compound & symmetry & case & method & remark & workfunction [eV] \\
\hline
strontium lead germanide Sr2PbGe2 & Cmmm & (100) surface plane, 4.0 Å film & GGA-PBEsol & - & 3.39 \\
Au5Zn4Al intermetallic & P4/mmm & (110) surface plane, 6.7 Å film & GGA-PBEsol & - & 4.75 \\
Sc2TiRh3 intermetallic & P4/mmm & (101) surface plane, 11.9 Å film & r²SCAN-L & - & 3.51 \\
FeCo3Ni3 & P63/m & (0001) surface, 10.0 Å film & r²SCAN & - & 4.97 \\
MgCu3Ga2 intermetallic & P63/mmc & (10-10) surface plane, 10.8 Å film & HSE & - & 4.57 \\
NbPtS2Se2 & Pm & 2D sheet, 3 layers & GGA-PBEsol & doubtful & 5.09 \\
Ta5W4Cu intermetallic & P4/mmm & (110) surface plane, 9.1 Å film & HSE & - & 4.88 \\
Pt5Zn2Al intermetallic & Pbam & (100) surface plane, 5.4 Å film & HSE & - & 4.80 \\